Q: What does MACE-MPA-0 (machine-learned potential) give for nickel thioindate (NiIn2S4) (space group I-4)?
A: The atomic volume is 23.6 Å^3/atom.

Task: estimate the DFT (LDA) result for W7Ta (space group P4/mmm).
Answer: atomic volume 15.5 Å^3/atom

Q: What does PET-OMat-S (machine-learned potential) give for GaB4As3PSb (space group P1)?
A: The atomic volume is 16.0 Å^3/atom.

Q: What does hybrid DFT (HSE06) give for caesium hexafluorotantalate (CsTaF6) (space group R-3) (remark: doubtful: it relaxed to a cell whose proportions differ from the given one's by over 8%)?
A: The atomic volume is 29.4 Å^3/atom.